Calculated properties

| formula | space group | system | functional | remark | result |
|---|---|---|---|---|---|
| perovskite-phase SrTiO3 with Ba occupying 3 of the Sr sites in 4 formula units | - | lowest arrangement found, (001) film at +1% biaxial strain, space group Pmm2 | DD-PBE0 on r2SCAN+rVV10 geometries | not checked against measurements; for one orientation of the dopants | calculated band gap 3.68 eV |
| wurtzite GaN | P6_3mc | defect pair of Ge on the Ga site and a Ga vacancy (Ge_Ga–V_Ga), charge -1, spin 1/2, about Cs symmetry, nucleus: Ga with 4 N at 1.92 to 1.97 Å, 1.92 Å from the atom with the most spin | r2SCAN on HSE06 geometries | the isotropic part lacks core polarization; in a test radical the isotropic part was over 25% off the all-electron value | isotropic ⁶⁹Ga hyperfine coupling a -97.4 MHz; axial ⁶⁹Ga hyperfine coupling b (A∥ = a + 2b) 1.09 MHz |
| bixbyite In2O3 | Ia-3 | C on In's site, C2-symmetric In site, charge +1, C relaxed off the site, like an interstitial beside a vacancy, no free-carrier scattering, 1e20 defects/cm³ | PBEsol (partly with r2SCAN force constants) + T-matrix and Boltzmann transport | the same calculation in r2SCAN missed its lab check on dopants that give free carriers; the defect's scattering is probably a little low; rough, as an atom is too loosely held to be harmonic | mean phonon-defect scattering rate (0.5 THz) 0.30 ns⁻¹; mean phonon-defect scattering rate (1 THz) 4.8 ns⁻¹; mean phonon-defect scattering rate (1.5 THz) 28 ns⁻¹; mean phonon-defect scattering rate (2 THz) 100 ns⁻¹; mean phonon-defect scattering rate (3 THz) 140 ns⁻¹; mean phonon-defect scattering rate (4 THz) 140 ns⁻¹ |
| NbSi2 | P6_222 | unsupported 0.22-nm-thick nanosheet with (0001) faces, made, 1 atom thick, at 300 K, current in the [11-20] direction | PBEsol on rescaled r2SCAN geometries | not checked against measurements; another spin state competes | ballistic conductance per width 5.54 G₀/nm; ballistic conductance per cross-sectional area 1.96 ×10¹⁵ S/m²; ratio to the bulk's ballistic conductance per area 5.45; ratio to the bulk's conductivity (at the same constant relaxation time) 8.37; share of the ballistic conductance in the majority spin channel 52 % |